Computed values

Calculations on the (F_{O}–Cl_{O}) defect complex in monoclinic ZrO2 in P21/c, no. 14 (charge 0, on the O site with 3 Zr at 2.05 to 2.16 Å) with r²SCAN yield a Bader charge of Zr (one atom 2.0 Å from the defect's centre) of 2.22 e, a Bader charge of O (one atom 2.4 Å from the defect's centre) of -1.32 e, a Bader charge of Zr (one atom 2.6 Å from the defect's centre) of 2.65 e, a Bader charge of O (one atom 2.6 Å from the defect's centre) of -1.36 e, a Bader charge of O (one atom 2.8 Å from the defect's centre) of -1.31 e and a Bader charge of O (one atom 3.0 Å from the defect's centre) of -1.37 e. With r²SCAN, we obtain for Zr_{Nb} in NbSi2 in P6222, no. 180 a Bader charge of Zr of 1.33 e, a magnetic moment of Zr of 0 μB, a relaxation volume of 5.4 Å³, a shortest Zr-Si distance of 2.65 Å and a shortest Zr-Nb distance of 3.25 Å. Calculations on Zr migration by the vacancy mechanism in Ta2N in P-31m (on Ta's site, paired with a vacancy of Ta) with r²SCAN yield a Bader charge of Zr (in the lowest state) of 1.44 e, a magnetic moment of Zr (in the lowest state) of 0 μB, a relaxation volume (in the lowest state) of -0.8 Å³ and a shortest Zr-N distance (in the lowest state) of 2.21 Å.